HSE12s gives a neutral Zn vacancy (8-fold site) in Ca2Zn3Ga4Sn (P-4m2) (30-atom cell) a density of states within about 0.4 eV of the Fermi energy of 0.226 states/eV per atom. vdW-DF2 gives the Zn$_4$CdSe$_2$Te$_3$ (0 1 0) surface (Cm, monoclinic) (6.3 Å thick film) a calculated E$_{gap}$ of 1.42 eV. LDA gives Fe replacing Cu in CuCo$_4$Ta (F-43m, cubic) (1/4 substitution) a density of states within about 0.4 eV of the Fermi energy of 1.382 states/eV per atom, a spin polarization near E$_F$ of -43.23 %, a net magnetic moment of the simulation cell (spin only) of 13.45 μB and a largest local magnetic moment (spin contribution) of 2.680 μB. r2SCAN gives AgBS$_2$ (C2/c, monoclinic) a minimum interatomic distance of 1.922 Å. r2SCAN gives the BiSc$_2$SbO$_8$ (0 1 0) surface (Cmmm, orthorhombic) (6.9 Å thick film) an ionization potential of 7.77 eV. r2SCAN gives a neutral As interstitial in La2Ir4InAs3 (P-4m2) (30-atom cell, from the pure elements) a formation energy of 1.37 eV. HISS predicts that YLa$_3$Po$_4$ (Pm-3m, cubic) has an atomic volume of 35.1 Å³ per atom. r2SCAN gives the Si$_3$C (0 0 1) surface (Cmcm, orthorhombic) (6.6 Å thick film) an average nearest-neighbor distance of 1.845 Å, a slab thickness between the outermost nuclei of 4.970 Å and a minimum interatomic distance of 1.783 Å. PBEsol gives Na$_8$Rb$_2$Cs$_2$As$_3$P (Fmm2, orthorhombic) a mixing energy relative to CsRbNa$_4$As$_2$ and CsRbNa$_4$P$_2$ in the Pmm2 structure of 0.277 meV/atom. rVV10 gives ordered pyrite sodium superoxide (remark: doubtful: it includes the strain energy of another functional's geometry) a ΔH$_f$ of -0.87 eV per atom. Measurements on NaO2 (Fm-3m) find a formation enthalpy of -260.2 kJ/mol (298 K). PBEsol gives CmCd$_3$O$_4$ (Pm-3m, cubic) an atomic volume of 14.0 Å³ per atom. HSE06 gives the CuPd$_2$Pt (0 1 0) surface (Cmcm, orthorhombic) (7.7 Å thick film) (remark: doubtful) a density of states within about 0.2 eV of the Fermi energy of 0.838 states/eV per atom. HSE06 gives the AlCu$_2$Ta (1 1 0) surface (P4mm, tetragonal) (4.0 Å thick film) a density of states within about 0.2 eV of the Fermi energy of 0.516 states/eV per atom. HSE06+D3 predicts that Bi$_5$Sb$_3$S$_{12}$ (Pm, monoclinic) has an atomic volume of 24.9 Å³ per atom. HSE06 gives the neutral Sc self-interstitial in Ga$_3$RuSc$_3$Ge$_2$ (P31m, trigonal) (54 atoms per supercell) a density of states within about 0.4 eV of the Fermi energy of 0.236 states/eV per atom. r2SCAN predicts that the (110) surface of CaRu2Ga3 (Cmcm) (12.1 Å film) has a density of states within about 0.2 eV of the Fermi energy of 0.539 states/eV per atom.